| Crystal | Case | Theory | Remark | Result |
|---|---|---|---|---|
| a-SiC:H (42 at.% H, Si₄₀C₄₄H₆₀) | reaction Si-CH3 + HCl → Si-Cl + CH4 of one molecule with one Si-CH3 bond, at one 1.89 Å bond picked as typical, with the attacked Si bonded to 3 C and 1 Si, and the leaving C to 3 H and 1 Si at angles of 107°, 107° and 119° to the bond | r2SCAN+rVV10 | the glass is a bond-switching model | zero-point energy correction to the pre-reaction complex energy (relative to the free gas and the empty glass) 0.04 eV; ZPE of products minus ZPE of reactants (free gas and empty glass as reactants, by-product removed to the gas phase) 0.07 eV |
| porous carbon-doped oxide (SiCOH) with a methyl-to-silicon ratio of 2:3 (Si₂₇C₁₈O₄₅H₅₄ supercell) | reaction Si-CH3 + H2O → Si-OH + CH4 of one molecule with one Si-CH3 bond, attack on Si bonded to 3 O and 1 C, cleaving one typical 1.84 Å bond to C that carries 3 H and 1 Si, at 110°, 111° and 111° to that bond | r2SCAN+rVV10 | the glass is a bond-switching model | zero-point energy correction to the pre-reaction complex energy (relative to the free gas and the empty glass) 0.07 eV; ZPE correction to the barrier measured from the separated reactants (free gas and empty glass) -0.03 eV; ZPE of products minus ZPE of reactants (free gas and empty glass as reactants, by-product removed to the gas phase) 0.02 eV |
| amorphous AlN | reaction Al-N + H2 → Al-H + H-N of one molecule with one Al-N bond, at one 1.9 Å bond picked as typical, with the attacked Al bonded to 4 N, and the leaving N to 4 Al at angles of 112°, 116° and 121° to the bond | r2SCAN+rVV10 | a learned potential made the glass | zero-point energy correction to the pre-reaction complex energy (relative to the free gas and the empty glass) 0.19 eV |
| a-Si:H (10% H, H₁₂Si₁₀₈ cell) | reaction Si-H + H2O → Si-OH + H2 of one molecule with one Si-H bond, at one 1.49 Å bond picked as typical, with the attacked Si bonded to H at 1.49, H at 1.49, Si at 2.34 and Si at 2.36 Å, and the leaving H to 1 Si | r2SCAN+rVV10 | a learned potential made the glass; some cells of the glass have a lower form | zero-point energy correction to the pre-reaction complex energy (relative to the free gas and the empty glass) 0.09 eV; ZPE correction to the barrier measured from the separated reactants (free gas and empty glass) -0.06 eV; ZPE of products minus ZPE of reactants (free gas and empty glass as reactants, by-product removed to the gas phase) -0.14 eV |
| amorphous SiOCN containing 11 atomic percent hydrogen (modeled as Si₄₀O₄₀N₁₈C₁₀H₁₄) | reaction Si-C + HF → Si-F + H-C of one molecule with one Si-C bond, one typical site, d(Si–C) = 1.88 Å, ∠Si–C–X = 106°, 106° and 129° to this bond, attacked Si coordination 2 O + 1 N + 1 C, leaving C coordination 2 H + 2 Si | r2SCAN+rVV10 | the glass is a bond-switching model | zero-point energy correction to the pre-reaction complex energy (relative to the free gas and the empty glass) 0.08 eV; ZPE correction to the barrier measured from the separated reactants (free gas and empty glass) -0.04 eV; zero-point vibrational energy correction to the reaction energy (isolated molecule and bare glass as reactants) 0.16 eV |
| a-SiCN:H with 39 at.% H (modeled as Si₃₆N₂₂C₂₈H₅₄) | reaction Si-H + HBr → Si-Br + H2 of one molecule with one Si-H bond, one representative site: d(Si–H) = 1.5 Å, attacked Si neighbors 1 H + 1 N + 2 C, leaving H neighbors 1 Si | r2SCAN+rVV10 | the glass is a bond-switching model | zero-point energy correction to the pre-reaction complex energy (relative to the free gas and the empty glass) 0.04 eV; ZPE correction to the barrier measured from the separated reactants (free gas and empty glass) -0.01 eV; ZPE of products minus ZPE of reactants (free gas and empty glass as reactants, by-product removed to the gas phase) -0.10 eV |
| HfO₂ in the amorphous state | reaction Hf-O + H2O → Hf-OH + H-O of one molecule with one Hf-O bond, one typical site: 2.2 Å bond, attacked Hf with 6 O neighbors, leaving O with 4 Hf neighbors, angles to the bond 99°, 102° and 105° | r2SCAN+rVV10 | a learned potential made the glass; other bonds change too | zero-point energy correction to the pre-reaction complex energy (relative to the free gas and the empty glass) 0.12 eV |
| non-crystalline silicon oxycarbide containing 9 atom % C but no H (simulation cell Si₄₂C₁₀O₆₄) | reaction Si-O + HCl → Si-Cl + H-O of one molecule with one Si-O bond, at one 1.68 Å bond selected for a low product energy, attacked Si coordinated by 3 O and 1 C, leaving O by 2 Si, Si–O–Si angle 125° | r2SCAN+rVV10 | the glass is a bond-switching model | zero-point energy correction to the pre-reaction complex energy (relative to the free gas and the empty glass) 0.04 eV; ZPE correction to the barrier measured from the separated reactants (free gas and empty glass) 0.01 eV; zero-point vibrational energy correction to the reaction energy (isolated molecule and bare glass as reactants) 0.15 eV |
| hydrogenated amorphous silicon nitride (SiN:H) with 20% H (modelled as Si44N62H26) | reaction Si-H + HBr → Si-Br + H2 of one molecule with one Si-H bond, at one 1.48 Å bond picked for a low transition state, with the attacked Si bonded to H at 1.48, N at 1.74, N at 1.75 and N at 1.78 Å, and the leaving H to 1 Si | r2SCAN+rVV10 | the glass is a bond-switching model | zero-point energy correction to the pre-reaction complex energy (relative to the free gas and the empty glass) 0.05 eV; ZPE correction to the barrier measured from the separated reactants (free gas and empty glass) 0.02 eV; ZPE of products minus ZPE of reactants (free gas and empty glass as reactants, by-product removed to the gas phase) -0.10 eV |
| amorphous SiBCN containing 8 atomic percent hydrogen (modeled as Si₂₈B₂₄N₅₄C₈H₁₀) | reaction B-N + H2 → B-H + H-N of one molecule with one B-N bond, reaction at one typical bond 1.49 Å long, with 2 N and 1 C around the attacked boron and 1 B and 2 Si around the outgoing nitrogen, whose remaining bonds lie 104° and 129° from the reacting bond | r2SCAN+rVV10 | the glass is a bond-switching model; this glass's gap and easiest reactions may be those of defects | zero-point energy correction to the pre-reaction complex energy (relative to the free gas and the empty glass) 0.04 eV; zero-point vibrational energy correction to the reaction energy (isolated molecule and bare glass as reactants) 0.29 eV |
| amorphous InGaZnO4 | reaction Ga-O + H2 → Ga-H + H-O of one molecule with one Ga-O bond, at one 2.13 Å bond picked for a low transition state, with the attacked Ga bonded to 5 O, and the leaving O to 2 Zn, 1 In and 1 Ga at angles of 93°, 121° and 129° to the bond | r2SCAN+rVV10 | a learned potential made the glass | zero-point energy correction to the pre-reaction complex energy (relative to the free gas and the empty glass) 0.16 eV |
| borophosphosilicate glass with three B and two P to 14 Si (modelled as Si28B6P4O75) | reaction P=O + HF → P(F)-OH of one molecule with one P=O bond, at one 1.45 Å bond picked as typical, with the attacked P bonded to O at 1.45, O at 1.57, O at 1.57 and O at 1.58 Å, and the double bond's O to P at 1.45 Å, the 1st of 2 such | r2SCAN+rVV10 | the glass is a bond-switching model | zero-point energy correction to the pre-reaction complex energy (relative to the free gas and the empty glass) 0.08 eV; ZPE correction to the barrier measured from the separated reactants (free gas and empty glass) 0.04 eV; zero-point vibrational energy correction to the reaction energy (isolated molecule and bare glass as reactants) 0.13 eV |
| carbon-doped oxide (SiCOH) with one CH3 per Si (amorphous Si₂₂C₂₂O₃₃H₆₆ model) | reaction Si-O + NH3 → Si-NH2 + H-O of one molecule with one Si-O bond, attack at Si bearing 3 O and 1 C, leaving O 2-fold coordinated by Si with a 128° bond angle, one 1.65 Å bond chosen for low TS and product energies | r2SCAN+rVV10 | the glass is a bond-switching model | zero-point energy correction to the pre-reaction complex energy (relative to the free gas and the empty glass) 0.06 eV; ZPE correction to the barrier measured from the separated reactants (free gas and empty glass) 0.08 eV; zero-point vibrational energy correction to the reaction energy (isolated molecule and bare glass as reactants) 0.08 eV |
| organosilicate glass (SiCOH) with CH3/Si = 1/3 (Si₃₀C₁₀O₅₅H₃₀ model) | reaction Si-O + HF → Si-F + H-O of one molecule with one Si-O bond, single site chosen for a low-energy transition state: bond length 1.64 Å, Si under attack with 3 O and 1 C neighbors, departing O with 2 Si neighbors and a bond angle of 124° | r2SCAN+rVV10 | the glass is a bond-switching model | zero-point energy correction to the pre-reaction complex energy (relative to the free gas and the empty glass) 0.07 eV; ZPE correction to the barrier measured from the separated reactants (free gas and empty glass) 0.00 eV; zero-point vibrational energy correction to the reaction energy (isolated molecule and bare glass as reactants) 0.09 eV |
| densified non-crystalline SiO₂ | reaction Si-O + H2O → Si-OH + H-O of one molecule with one Si-O bond, one site chosen for a low-lying TS, d(Si–O) = 1.62 Å, ∠Si–O–Si = 138°, 4 O on the attacked Si, 2 Si on the leaving O | r2SCAN+rVV10 | the glass is a bond-switching model | zero-point energy correction to the pre-reaction complex energy (relative to the free gas and the empty glass) 0.14 eV; ZPE correction to the barrier measured from the separated reactants (free gas and empty glass) 0.01 eV; zero-point vibrational energy correction to the reaction energy (isolated molecule and bare glass as reactants) 0.12 eV |
| CaMgSi₂O₆ in the amorphous state | reaction Ca-O + H2O → Ca-OH + H-O of one molecule with one Ca-O bond, at one 2.36 Å bond picked as typical, with the attacked Ca bonded to 6 O, and the leaving O to 1 Si, 1 Mg and 1 Ca at angles of 104° and 129° to the bond | r2SCAN+rVV10 | a learned potential made the glass; other bonds change too | zero-point energy correction to the pre-reaction complex energy (relative to the free gas and the empty glass) 0.11 eV |
| La₂Si₂O₇ in the amorphous state | reaction Si-O + H2O → Si-OH + H-O of one molecule with one Si-O bond, at one typical 1.6 Å bond of the attacked SiO4 unit, leaving O shared by 1 Si and 2 La, its other bonds at 124° and 134° to this one | r2SCAN+rVV10 | a learned potential made the glass; other bonds change too | zero-point energy correction to the pre-reaction complex energy (relative to the free gas and the empty glass) 0.06 eV; zero-point vibrational energy correction to the reaction energy (isolated molecule and bare glass as reactants) 0.09 eV |
| HfSiO₄ in the amorphous state | reaction Hf-O + HCl → Hf-Cl + H-O of one molecule with one Hf-O bond, local geometry of one 1.99 Å bond selected for an energetically low transition state: target Hf linked to 5 O, outgoing O to 1 Si and 1 Hf at 109° relative to the reacting bond | r2SCAN+rVV10 | a learned potential made the glass | zero-point energy correction to the pre-reaction complex energy (relative to the free gas and the empty glass) 0.06 eV |
| phosphosilicate glass with one P to eight Si (modelled as Si32P4O74) | reaction Si-O + NH3 → Si-NH2 + H-O of one molecule with one Si-O bond, at one 1.62 Å bond picked as typical, with the attacked Si bonded to 4 O, and the leaving O to 2 Si at an angle of 131° to the bond | r2SCAN+rVV10 | the glass is a bond-switching model | zero-point energy correction to the pre-reaction complex energy (relative to the free gas and the empty glass) 0.09 eV; ZPE correction to the barrier measured from the separated reactants (free gas and empty glass) 0.09 eV; zero-point vibrational energy correction to the reaction energy (isolated molecule and bare glass as reactants) 0.11 eV |